formula	space group	system	theory	remark	result	expt.
cadmium mercury telluride (CdHgTe2)	Pmn21, no. 31	-	GGA-PBE	-	lowest zone-centre optic mode frequency (negative when imaginary) 20.76 1/cm	-
intermetallic Zr6PdZn	Pm-3, no. 200	-	GGA-PBEsol	-	formation energy from the elements -0.2 eV per atom	-
2H-tungsten diselenide	-	-1.6% biaxial strain parallel to (0001)	PET-OMAD-S+D3(BJ) (machine-learned potential)	-	E_strain 8.024 meV per atom; mean in-plane stress σ_∥ (positive = tensile) -4.340 GPa	-
HfZr3O8	Pmm2	-	GGA-PBEsol	-	formation energy from the elements -3.4 eV per atom	-
Y2Sc2AlN5	R3m	-	GGA-PBEsol	-	D_calc 5.114 g cm⁻³; average nearest-neighbor distance 2.260 Å; a 3.232 Å; unit-cell parameter c 39.28 Å; avg. NN distance at the Al site (6 neighbors) 2.172 Å	-
ZrN (zirconium nitride)	P63/mmc, no. 194	+1% axial strain in the [0001] direction	r²SCAN	-	a 3.181 Å; unit-cell parameter c 5.543 Å; D_calc 7.194 g cm⁻³; average nearest-neighbor distance 2.301 Å; minimum first-shell distance around N 2.301 Å; longest N bond length in the first coordination shell 2.301 Å	unstrained ZrN (fcc, Fm-3m): density 7.32 g/cm³
rock-salt lanthanum antimonide	Fm-3m, no. 225	+0.5% biaxial strain parallel to (001)	GGA-PBEsol	without LO-TO splitting	highest phonon wavenumber at q = 0 (without LO–TO splitting) 133 1/cm	-
NbCrMo	P3m1	-	revPBE	-	atomic volume 15 Å3/atom	-